Computed values

r²SCAN+U predicts that trigonal ThPu2O6 (No. 164) has a sizes of spin moments (with spin-orbit coupling, Pu) of 3.51 μB.